Calculated properties

formula & symmetry & method & volume [Å³/atom] \\
\hline
La$_3$VO$_7$ & Cm & DFT-r2SCAN & 14.9 \\